Calculated properties

transition-state theory on optB88-vdW//r²SCAN+rVV10 predicts that the reaction Ru(EtCp)2 → C14H17Ru* + H* (by C-H scission, on the surface's metal atoms; Ru(EtCp)2 = bis(ethylcyclopentadienyl)ruthenium) at a full inhibitor layer of (dimethylamino)trimethylsilane (bound by SiMe3(NMe2) → SiC3H9* + C2H6N*; 1.2 per nm²), less one molecule per cell, on 0.50 ML O/W(110) in the (2×1) phase (3-fold hollow sites) (1.70 nm² cell, gas at 10 Pa) (remark: not checked against measurements; assumes that the H is carried off; with estimated vibrations) has a log10(r_net / s⁻¹) per site at 150 °C, competing reactions neglected of 3.9, a log10(r_net / s⁻¹) per site at 250 °C, competing reactions neglected of 3.5 and a log10(r_net / s⁻¹) per site at 350 °C, competing reactions neglected of 2.9.
transition-state theory on rev-vdW-DF2//r²SCAN+rVV10 predicts that the reaction CH3O3S* + H2 → MeSO3H + H* at a full inhibitor layer of methanesulfonic acid (bound by MeSO3H → CH3SO3* + ½ H2; 5.6 per nm²) on bare TiN(100) (1.78 nm² cell, gas at 10 Pa) (remark: r2SCAN+rVV10 missed its lab check on layers' densities and losses) has an Arrhenius E_a of the reaction from the adsorbed state at 250 °C of 2.60 eV, a decadic logarithm of the rate coefficient in s⁻¹ for reaction out of the adsorbed state at 250 °C of -14.7, a log10 k_r (reverse reaction, k_r in s⁻¹) at 250 °C of 9.1, an E_a,des of the gaseous product at 250 °C (Arrhenius) of 0.91 eV, a log10 of the first-order rate constant for desorption of the gaseous product in s⁻¹ at 250 °C of 11.1 and a log10 γ (γ = reaction probability per collision) at 250 °C of -27.5.
transition-state theory on optB88-vdW//r²SCAN+rVV10 predicts that the reaction O-H* + GaMe3 → O-GaMe2* + CH4 (GaMe3 = trimethylgallium) at a full inhibitor layer of butanethiol (bound by BuSH + OH* → C4H9S* + H2O; 3.3 per nm²) on amorphous HfO₂ film surface with an areal OH density of 6.7/nm² (1.19 nm² cell, gas at 10 Pa) (remark: not checked against measurements; one patch of a glass that a learned potential made; with estimated vibrations) has a log10(r_net / s⁻¹) per site at 150 °C, competing reactions neglected of -5.2, a log10(r_net / s⁻¹) per site at 250 °C, competing reactions neglected of -4.7 and a log10(r_net / s⁻¹) per site at 350 °C, competing reactions neglected of -4.4.
RPBE//r²SCAN+rVV10 predicts that MoCl5 adsorbed on clean (10-10) facet of Ru (0.92 nm² cell) (remark: not checked against measurements; its electronic state is in doubt; r2SCAN+rVV10's magnetism here may be an artefact) has a molecular adsorption energy (negative if bound) of -4.65 eV.
transition-state theory on optB88-vdW//r²SCAN+rVV10 predicts that HfCl4 adsorbed on a full inhibitor layer of benzoic acid (bound by PhCOOH → C7H5O2* + ½ H2; 5.4 per nm²), less one molecule per cell, on clean (111) facet of Cu (1.48 nm² cell, gas at 10 Pa) (remark: not checked against measurements; with estimated vibrations) has a log10 of the equilibrium fractional coverage by the intact molecule at 250 °C, ignoring reactions of -9.0.
r²SCAN+rVV10 predicts that the reaction O-H* + Ru(tmm)(CO)3 → O-Ru(CO)3(tmm·H)* (Ru(tmm)(CO)3 = tricarbonyl(trimethylenemethane)ruthenium) at a full inhibitor layer of butanethiol (bound by BuSH → C4H9S* + H*; 0.7 per nm²) on SiO₂ (amorphous, dried, strained exposed Si, 1.4 free OH/nm²) (1.45 nm² cell) (remark: not checked against measurements; one patch of a glass that a learned potential made; the slab has a lower form) has a reaction energy before product desorption, relative to the separated reactants of -0.90 eV.